Calculated properties

According to HSE, S on O's site next to a vacancy of Zn in wurtzite ZnO [P63mc] (charge -1, spin 1/2, about Cs symmetry, nucleus: Zn with 4 O at 1.90 to 2.03 Å, 4.14 Å from the atom with the most spin, mean of 2 alike) (remark: this charge is never the stable one; the isotropic part lacks core polarization) has a principal ⁶⁷Zn hyperfine value (smallest in size) of -3.28 MHz, a principal ⁶⁷Zn hyperfine value (middle in size) of -3.89 MHz and a principal ⁶⁷Zn hyperfine value (largest in size) of -4.55 MHz.
According to r²SCAN, CdS:In (wurtzite, P63mc) with In_Cd on 6.25% of the Cd sublattice, 1.2×10²¹ cm⁻³ (periodically arranged neutral impurities, cell dimensions from r2SCAN+rVV10 for the undoped crystal, no spin-orbit interaction) (remark: not checked against measurements) has a spectral weight kept by the unfolded band (at the Fermi surface) of 67 %, a share of the band on In (at the Fermi surface) of 27 % and a share of the band on the replaced atom before doping (at the Fermi surface) of 2.9 %.
According to HSE, Ti substituting for As (TiAs) in monoclinic diarsenic tritelluride (Wyckoff position 4i, 6-fold coordinated by Te at 2.87 Å on average, Δμ_i = 0 for all elements (elemental references)) (remark: a hybrid suits this metal reservoir poorly; not checked against measurements) has a formation energy with Fermi level in mid gap of -2.33 eV, a most stable charge with Fermi level in mid gap of 0.00 e, a formation energy with Fermi level at valence band top (charge +1) of -2.65 eV and a formation energy with Fermi level at valence band top (charge 0) of -2.33 eV.
At the ωB97M-V/SMD//B3LYP-D4 level, the intermediate in the aqueous cleavage of the Sc-N bond of ScF2(H2O)-NHSc(OH)2(H2O) (a cluster model of ScN) by F⁻ (3 further explicit waters, etchant at 1 mol/L, a path on which the metal first binds the new group; at this point: with the bond whole and a new group other than water on the metal) shows a Sc-N Wiberg bond order (bond to the leaving group) of 0.38, an intrinsic atomic orbital charge on the central Sc of 1.41 e and an intrinsic atomic orbital charge on the leaving N of -1.04 e.